DFT results

r2SCAN meta-GGA run on Σ9 (114)[1-10] symmetric tilt grain boundary in rock-salt ZrN finished: shortest N–N interatomic distance = 2.88 Å, shortest nitrogen-zirconium distance = 2.07 Å, shortest Zr–Zr interatomic distance = 3.08 Å
r2SCAN meta-GGA run on Σ31 (51-60) twin boundary in WC-type TaN (remark: a lower structure may exist) finished: minimum N-N distance = 2.57 Å, min. N–Ta distance, d_min = 1.98 Å, minimum Ta-Ta distance = 2.78 Å
r2SCAN meta-GGA run on Σ9 (114)[1-10] symmetric tilt grain boundary in rock-salt TiN finished: shortest N–N interatomic distance = 2.84 Å, shortest nitrogen-titanium distance = 1.87 Å, shortest Ti–Ti interatomic distance = 2.85 Å